Simulation summary

compound & symmetry & case & method & remark & result \\
\hline
(0001)-oriented β-Si$_{3}$N$_{4}$ with 6.0 NH$_{2}$ and 6.0 NH surface species per nm² & - & band of the C-H stretch of CH3 bonded to N (the 2nd highest in wavenumber of 3 such; one mode per cell) at the reacting site after the step N-H* + HfCp(NMe2)3 → N-Hf(C5H5)(NMe2)2* + HNMe2, slab model with a cell area of 1.5 nm² & rev-vdW-DF2 & the product may have lower forms & mean bond length ⟨r⟩ of the stretching bonds 1.100 Å \\
α-quartz SiO$_{2}$ & P3$_{2}$21 & C$_\text{Si}$-Hf$_\text{Si}$ pair, charge +1, C1 symmetry, local vibrational mode: the 2nd highest of 2 & HSE06 at r2SCAN's lattice & its lab check passed, but had no case like this & ν$_{harm}$ 1518 cm^-1 \\
reduced-density amorphous InGaZnO$_{4}$ (ρ = 5.53 g cm⁻³) & - & 12 O atoms (those within 4 Å of the defect) at an O vacancy holding one H (charge +1; as H on metal; the missing O was bonded to 1 Ga and 2 Zn; nearest metals Ga at 1.7 Å, Zn at 2.0 Å, Ga at 3.0 Å, Zn at 3.1 Å and Ga at 3.7 Å) & r²SCAN & not checked against measurements; a learned potential made the glass; without the cell's charged background, about 0.2 eV higher per unit of positive charge & initial-state contribution to the mean oxygen 1s binding-energy shift from the same atoms in the absence of the defect 0.09 eV \\
SiGe:B (F-43m, [B] = 1.5×10²¹ cm⁻³, 6.25% of the Si sublattice) & - & periodically doped ordered alloy, neutral impurities, r2SCAN cell parameters from before doping & r²SCAN & the same calculation in HSE06 missed its lab check & effect of spin-orbit interaction on the optical effective mass m*$_{opt}$ (pure host, rigid bands, equal hole count) 5 % \\
otherwise H-terminated Si(001)-(2×1) with rebonded SB steps & - & reaction H2O(g) → OH* + H* (dissociative adsorption) at the two atoms of the upper terrace's last dimer (bare Si and bare Si), 4.73 nm² simulation cell & rev-vdW-DF2//r2SCAN+rVV10 & r2SCAN+rVV10 missed its lab check on barriers & ΔE‡ (from the adsorbed state) 0.18 eV; TS energy vs. separated reactants -0.41 eV; reverse activation energy 2.06 eV \\
the reaction Co(tmeda)Cl2* + Al(CH3)2Cl* → Co(tmeda)Cl* + Al(CH3)2Cl2* on Al/Co-terminated CoAl(110) & - & tmeda: tetramethylethylenediamine & RPBE//rev-vdW-DF2 & may include the slab's own magnetism; close to its periodic image, so may depend on the cell's size; only an estimate, as no saddle converged; further bonds break past the saddle & E$_{a}$ relative to separately adsorbed reactants 1.18 eV \\
pair of neutral Al and V atoms in vacuum & - & most stable electronic state found, E = 0 for the dissociated atoms & scalar-relativistic MP2 & not checked against measurements & interaction potential at an internuclear distance of 0.15 Å 10382.7 eV; interaction potential at an internuclear distance of 0.2 Å 5930.2 eV; interaction potential at an internuclear distance of 0.25 Å 3745.3 eV; interaction potential at an internuclear distance of 0.3 Å 2561.6 eV; interaction potential at an internuclear distance of 0.35 Å 1760.0 eV; interaction potential at an internuclear distance of 0.4 Å 1225.3 eV \\
reaction Ru(tmm)(CO)3* → Ru(tmm)(CO)2* + CO* on Ru(10-15) & - & tmm: trimethylenemethane & RPBE//rev-vdW-DF2 & an earlier saddle may be higher; it probably has a faster way to split; the saddle is mainly another motion than the bond's breaking & forward activation barrier from the adsorbed reactant 0.27 eV; E$_{TS}$ relative to the gas-phase reactant -1.97 eV \\
pair of neutral P and Pd atoms in vacuum & - & lowest-lying state found, unrestricted orbitals & scalar-relativistic r2SCAN & - & N$_{α}$ − N$_{β}$ at R = 0.25 Å 1; N$_{α}$ − N$_{β}$ at R = 0.3 Å 3; N$_{α}$ − N$_{β}$ at R = 0.35 Å 1; N$_{α}$ − N$_{β}$ at R = 0.4 Å 1; N$_{α}$ − N$_{β}$ at R = 0.45 Å 1; N$_{α}$ − N$_{β}$ at R = 0.5 Å 1 \\
the reaction N2* → 2 N* on Mo(110) precovered with 10.7 F per nm² & - & 1.12 nm² cell & optB88-vdW//rev-vdW-DF2 & the same calculation in rev-vdW-DF2 missed its lab check on clean surfaces' barriers; the layer has a lower arrangement that the search missed; the layer rearranges into a higher form than its reference, and a lower one may exist; any barrier to entering the layer is left out & E$_{TS}$ relative to the gas-phase reactant -0.13 eV \\
wurtzite GaN with Sc on 33.3% of the cation sites & - & (0001) film at +2% biaxial strain, one quasi-random Ga32Sc16N48 cell & LDA & not checked against measurements & c-axis longitudinal speed of sound under open-circuit conditions 6.74 km/s \\
amorphous In-Ga-Zn oxide (In:Ga:Zn = 1:1:2) & - & O atom (bonded to 1 In, 1 Ga and 1 Zn; 2.94 Å from the defect) at interstitial H (charge -1; as a hydroxyl; nearest metals Ga at 2.5 Å, Zn at 2.8 Å, In at 2.9 Å, Ga at 3.0 Å and Zn at 3.3 Å) & r²SCAN & not checked against measurements; a learned potential made the glass; metals trap two of the electrons, and in HSE06 such forms are almost never as stable as charge +1; includes a lasting rearrangement of the glass; without the cell's charged background, about 0.2 eV higher per unit of positive charge; with the core hole its sign may differ & initial-state O 1s binding energy relative to the average for oxygen in the defect-free film -0.36 eV; defect-induced initial-state shift in the O 1s binding energy of the same atom -0.10 eV \\
Ru(PF$_{3}$)$_{4}$ on Al-terminated RuAl(100) & - & - & rev-vdW-DF2 & some starts fell apart, so it may be short-lived & d(F_ads–Al_surf), shortest 1.92 Å; maximum Ru–P bond distance in the adsorbate 2.21 Å; maximum F–P bond distance in the adsorbate 1.87 Å \\
a-In-Zn-O (cation ratio In:Zn = 5:1) & - & O atom (bonded to 1 In and 2 Zn; 3.23 Å from the defect) at an O vacancy (charge +2; the missing O was bonded to 2 In and 1 Zn; nearest metals In at 1.9 Å, Zn at 2.0 Å, In at 2.2 Å, In at 3.0 Å and In at 3.2 Å) & r²SCAN & such values missed their lab check; a learned potential made the glass; the structure isn't a minimum in HSE06 & oxygen-17 quadrupolar coupling C_Q 4.83 MHz; asymmetry parameter η of the electric field gradient tensor 0.43 \\
amorphous In2O3 & - & In atom (bonded to 5 O; to 6 O without the defect; 2.80 Å from the defect) at an O vacancy holding one H (charge +1; as H on metal; the missing O was bonded to 3 In; nearest metals In at 2.3 Å, In at 2.7 Å, In at 2.8 Å, In at 2.8 Å and In at 3.6 Å) & HSE06 on r2SCAN geometries & such values missed their lab check, which had only other elements; a learned potential made the glass & nuclear quadrupole interaction constant C_Q(¹¹⁵In) 389 MHz \\
a-In-Ga-O (cation ratio In:Ga = 2:1) & - & In atom (neighbours O at 2.03, 2.11, 2.11, 2.21 and 2.23 Å; nearest metal Ga at 2.97 Å; 4.57 Å from the defect) at an O vacancy (charge +1; the missing O was bonded to 2 In and 2 Ga; nearest metals In at 1.8 Å, Ga at 2.0 Å, In at 2.3 Å, Ga at 2.8 Å and Ga at 3.4 Å) & LAK on r2SCAN geometries & a learned potential made the glass; it may ionize in a larger cell; this form is never the stable one in HSE06 & integrated s spin density within the atom's PAW sphere 0.004 electrons; n$_{p}$↑ − n$_{p}$↓ within the atomic PAW sphere 0.002 electrons; net spin of d character in the atom's projector augmented-wave sphere 0.000 electrons \\
amorphous Al$_{2}$O$_{3}$ with 7.2 OH per 100 Å² of surface & - & reaction O-H* + Ru(tmm)(CO)3 → O-Ru(CO)3(tmm·H)* (Ru(tmm)(CO)3 = tricarbonyl(trimethylenemethane)ruthenium) at a full inhibitor layer of bis(dimethylamino)dimethylsilane (bound by SiMe2(NMe2)2 + H* → SiC4H12N* + C2H7N; 1.8 per nm²), A = 1.11 nm², P = 10 Pa & transition-state theory on HSE06-D3(BJ)//r2SCAN+rVV10 & not checked against measurements; an unconfirmed saddle; one patch of a glass that a learned potential made; the slab has a lower form; with estimated vibrations & log10 of the rate constant from the adsorbed state in s⁻¹ at 250 °C -3.4 \\
the reaction SiH2F* → SiHF* + H* on Mo/Si-terminated tetragonal MoSi2(110) & - & - & r2SCAN+rVV10//rev-vdW-DF2 & not checked against measurements & reaction energy with each species adsorbed separately -0.12 eV \\
monoclinic HfO$_{2}$(-111) bearing 2.3 terminal and 2.3 bridging OH groups per nm², after uptake of 1.5 HF per nm² & - & in-plane supercell area: 1.31 nm2 & r2SCAN+rVV10 & from a provisional projection & bond-averaged H-O ICOHP for added H atoms with O coordination number 1 -8.64 eV; average H–O ICOBI of added H atoms coordinated to 1 O 0.70 \\
amorphous TiO$_{2}$ with 4.1 OH per 100 Å² of surface & - & reaction C6H6N* + H2O → aniline + OH* at a full inhibitor layer of aniline (bound by aniline + OH* → C6H6N* + H2O; 2.7 per nm²), 1.46 nm² periodic slab model & r2SCAN+rVV10 & one patch of a glass that a learned potential made & q$_{B}$(reacting Ti, TS) from Bader charge analysis 2.31 e; q$_{B}$(reacting N, TS) from Bader charge analysis -1.28 e; q$_{B}$(reacting O, TS) from Bader charge analysis -1.22 e; q$_{B}$(reacting H, TS) from Bader charge analysis 0.59 e \\
monoclinic Ga$_{2}$O$_{3}$ & - & Ga$_\text{i}$ center, charge +3, on the Ga site with 6 O at 1.94 to 2.08 Å, atom: Ga with 4 O at 1.81 to 1.89 Å and 1 Ga at 2.58 Å, part of the defect & r²SCAN & - & ground-state Bader charge of Ga 1.83 e \\
splitting of SiH$_{3}$OC(CH$_{3}$)(CHC(CH$_{3}$)(O))* on Rh(111) into co-product adsorbates acetylacetonate (acac*) and SiH$_{3}$* & - & acac: acetylacetonate & rev-vdW-DF2 & this method missed its lab check; a lower, chelated state may have been missed; the barrier may be far too high, as the path may not begin at the reactant's lowest pose; it probably has a faster way to split; no saddle was found on the path; a reactant or product has no intact minimum; further bonds break past the saddle & E$_{max}$(proposed path) − E(adsorbed reactant) 0.94 eV \\
wurtzite Al0.67Sc0.33N with La on 12.5% of the cation sites & - & stress-free, one quasi-random Al26Sc16La6N48 cell, uniform polarization reversal through the layered hexagonal structure & GGA-PBEsol & not checked against measurements & polarization reversal barrier 103.5 meV per formula unit; energy of the switched state referenced to the as-built state, dopants staying on the same sites 18.8 meV per formula unit; P$_{s}$ along c (ΔP/2) 99.0 μC/cm² \\
gas-phase dissociative electron attachment e⁻ + ZrCl2(NEtMe) → ZrCl2⁻ + NEtMe & - & - & B2GP-PLYP-D3(BJ)//ωB97X-D3(BJ) & not checked against measurements & thermodynamic energy threshold E$_{thr}$ at 0 K 2.75 eV \\